Calculations on an In atom (bonded to 5 O; 3.98 Å from the defect) at interstitial H (charge -1; as H on metal; nearest metals Zn at 1.6 Å, In at 2.0 Å, In at 2.7 Å, Ga at 3.1 Å and In at 3.4 Å) in amorphous oxide with a metal composition of In:Ga:Zn = 3:1:1 with HSE06 on r²SCAN geometries (remark: such values missed their lab check, which had only other elements; a learned potential made the glass; usually not the lowest form at this charge) yield a quadrupole coupling C_Q of ¹¹⁵In of 336 MHz.
With DFT-r2SCAN, we obtain for an In atom (bonded to 4 O; to 5 O without the defect; 3.70 Å from the defect) at an O vacancy (charge 0; the missing O was bonded to 1 In and 2 Ga; nearest metals In at 1.3 Å, Ga at 1.6 Å, In at 3.5 Å, Ga at 3.5 Å and Ga at 3.5 Å) in amorphous In-Ga-O with In:Ga = 1:1 (remark: such values missed their lab check, which had only other elements; a learned potential made the glass; includes a lasting rearrangement of the glass) a quadrupole coupling C_Q of ¹¹⁵In of 259 MHz and a field-gradient asymmetry η of 0.78.